the conversion of adsorbed CH3OH and adsorbed oxygen into adsorbed CH3O and adsorbed OH on Ru(10-11) was studied in rev-vdW-DF2 (remark: not checked against measurements), where its reaction energy at infinite separation of the adsorbed species equals -0.36 eV.

Within ωB97M-V//r²SCAN+rVV10, the reaction Ta(NtBu)(NMe2)3 → TaC10H27N4* (in which the surface's N-Si bond parts; Ta(NtBu)(NMe2)3 = (tert-butylimido)tris(dimethylamido)tantalum) on amorphous Si3N4 with 4.3 NH2 and 4.3 NH per nm² (1.16 nm² cell) (remark: not checked against measurements; its edge-sharing tetrahedra may be unusually reactive; one patch of a glass that a learned potential made; other bonds change too; the slab has a lower form) is found to have a reaction energy from the separated reactants to the adsorbed products of -1.66 eV.

Within rev-vdW-DF2//r²SCAN+rVV10, the reaction I* + H* → HI(g) (recombinative desorption) at the two atoms of one dimer (Si-I and Si-H) on otherwise adsorbate-free Si(001)-(2×1) (periodic surface cell, 2.36 nm²) (remark: not checked against measurements) is found to have a reaction energy with products at infinite separation of 2.77 eV.

The reaction Ru(tmm)(CO)3 → Ru(tmm)(CO)2* + CO* (Ru(tmm)(CO)3 = tricarbonyl(trimethylenemethane)ruthenium) at a full inhibitor layer of methanesulfonic acid (bound by MeSO3H → CH3SO3* + ½ H2; 5.4 per nm²) on clean Cu(111) (simulation cell cross-section 1.48 nm²) was studied in optB88-vdW//r²SCAN+rVV10 (remark: not checked against measurements; a surface atom is drawn up, over an unknown barrier; the inhibitors move aside, over an unknown barrier; the reference layer relaxed to a lower form), where its reaction energy from the separated reactants to the adsorbed products equals 0.79 eV.